Simulation summary

ZrOsH3 (Cmcm) / r²SCAN+rVV10 / volume: 9 Å³/atom
triclinic Ge5Si11 (P1, triclinic) / r²SCAN / volume: 21 Å³/atom
cubic Pt32N (P-43m, cubic), non-spin-polarized / r²SCAN / volume: 15 Å³/atom
Hf7Mo(P2O7)8 (P1) / r²SCAN / volume: 15 Å³/atom
monoclinic Rh7Ce3Sb4 (C2/m, monoclinic) / r²SCAN / volume: 20 Å³/atom
Hf3InC (Pm-3m) / r²SCAN / volume: 18 Å³/atom
triclinic Na4Ge2Se5 (P-1, triclinic) / r²SCAN+rVV10 / volume: 25 Å³/atom
Bi16Sn15RuO56 (P-1) / r²SCAN / volume: 14 Å³/atom